Formula	Symmetry	System	Theory	Result
orthorhombic Br2CdSSn	Cmcm	-	r2SCAN+rVV10	volume 27.1 Å³/atom
monoclinic MnMo8Nb2	C2/m	-	r2SCAN meta-GGA	electrons per atom (filled shells, Nb 4d) 4.2; band centre from the Fermi level (filled shells, Nb 4d) -2.36 eV; electrons per atom (filled shells, Mo 4d) 5.2; band centre from the Fermi level (filled shells, Mo 4d) -2.58 eV; electrons per atom (filled shells, Mn 3d) 5.6; band centre from the Fermi level (filled shells, Mn 3d) -2.49 eV
triclinic C12H22N10O8	P-1	-	r2SCAN+rVV10	bulk over shear modulus 3.06; longitudinal sound speed 4.51 km/s; transverse sound speed 2.15 km/s; mean sound speed 2.42 km/s; Debye temperature 354 K; minimum lattice thermal conductivity 1.2 W/(m K)
ZrTi2Nb	P4/mmm	-	r2SCAN meta-GGA	unscreened plasma energy of free electrons 3.68 eV; least unscreened plasma energy over polarisations 3.26 eV; lowest plasmon 9.53 eV; plasmonic quality −ε1/ε2 at 633 nm 0.14; sunlight absorbed by an opaque piece 40 %; daylight through a 10 nm film 26 %
hexagonal AuK4P2Rb	P6_3/mmc	-	r2SCAN+rVV10	electron mass (in the ab plane) 0.39 m_e; electron mass (along c) 0.22 m_e
wattersite (CrHg5O6)	-	-	HSE06 hybrid DFT	computed band gap 1.98 eV
triclinic Fe5Li2O16P4	P-1	-	r2SCAN+U	formation energy -2.23 eV/atom
monoclinic BGe2La2Ru2	C2/m	-	r2SCAN meta-GGA	colour CIELAB (L*) 73; colour CIELAB (a*) -1; colour CIELAB (b*) 3; colour CIELAB (C*) 3
La2Ag2Ga3	C2/m	-	r2SCAN meta-GGA	volume 22.3 Å³/atom
RbNaFeCl4	P21	-	r2SCAN+U+rVV10 shifted to the HSE06 gap	onset of direct absorption at 1 per μm 4.03 eV; computed onset above band gap 0.27 eV; onset of direct absorption at 10 per μm 5.50 eV; direct absorption at 589 nm 0.00 per μm; efficiency of an ideal solar cell 0.5 μm thick by direct absorption 0.0 %
triclinic C16H12MnN2O4	P-1	-	r2SCAN+rVV10	elastic constant (C11) 42.4 GPa; elastic constant (C12) 18.5 GPa; elastic constant (C13) 27.4 GPa; elastic constant (C22) 28.7 GPa; elastic constant (C23) 27.0 GPa; elastic constant (C33) 115 GPa
MoBe12	I4/mmm	-	r2SCAN meta-GGA	permittivity at 633 nm (ε1) -3.8; permittivity at 633 nm (ε2) 14
Cs4U3Mo3O20	P1	-	r2SCAN meta-GGA	nearest neighbours (Mo–O) 1.72 Å; nearest neighbours (U–O) 1.81 Å; nearest neighbours (Cs–O) 3.04 Å
Y4PtAuSe2	P2/m	-	r2SCAN+rVV10	formation energy -1.54 eV/atom
triclinic F6OsPb	P-1	189Os Mössbauer spectrum	r2SCAN meta-GGA	isomer shift against a source of ¹⁸⁹Ir (Os) 1.45 mm/s
tetragonal Cu5In2Ni	P4/mmm	-	r2SCAN meta-GGA	mean Bader charge (Ni) -0.22 e; mean Bader charge (Cu) -0.11 e; mean Bader charge (In) 0.39 e
monoclinic O8P2Sn3	P2_1/c	-	r2SCAN meta-GGA	electrons per atom (filled shells, Sn 5s) 1.7; band centre from the valence band top (filled shells, Sn 5s) -3.40 eV; electrons per atom (filled shells, Sn 5p) 1.1; band centre from the valence band top (filled shells, Sn 5p) -3.11 eV; electrons per atom (filled shells, P 3p) 1.1; band centre from the valence band top (filled shells, P 3p) -5.91 eV
Zr6CuO	P-1	-	r2SCAN meta-GGA	bulk modulus 115 GPa
monoclinic CdClO2Sb	P2_1/m	-	r2SCAN meta-GGA	volume 18.1 Å³/atom
A-site-ordered spinel Cr4InLiS8	-	-	r2SCAN meta-GGA	band centre from the valence band top (filled shells, S 3p) -2.73 eV
rhombohedral CsGdTe2	R-3m	-	r2SCAN+rVV10	volume 39.5 Å³/atom
Pd4Cu3Ga2	P-3m1	-	r2SCAN meta-GGA	shear modulus 53.2 GPa; Young's modulus 144 GPa; Poisson ratio 0.36; density 10.3 g/cm³; hydrostatic bulk modulus 171 GPa; universal anisotropy index 2.8
orthorhombic Ag4Al5CuSr2	Amm2	-	r2SCAN meta-GGA	mean Bader charge (Sr) 1.40 e; mean Bader charge (Cu) -1.11 e; mean Bader charge (Ag) -1.39 e; mean Bader charge (Al) 0.77 e
orthorhombic InIr2RhY3Zn2	Amm2	-	r2SCAN meta-GGA	nearest neighbours (Rh–Zn) 2.65 Å; nearest neighbours (Rh–In) 2.69 Å; nearest neighbours (Ir–Zn) 2.73 Å; nearest neighbours (Y–Rh) 2.80 Å; nearest neighbours (Y–Ir) 2.88 Å